{"formula": "4H-SiC", "case": "complex formed by a substitutional Cl impurity at the C site and a substitutional vanadium impurity at the Si site, 4H, charge +2, spin 1, on quasi-cubic C and Si sites, C3v symmetry", "xc": "r2SCAN on HSE06 geometries", "integrated spin density summed over all C sites [electrons]": 0.10, "integrated spin density summed over all Cl sites [electrons]": 0.04, "integrated spin density summed over all Si sites [electrons]": 0.14, "integrated spin density summed over all V sites [electrons]": 1.72}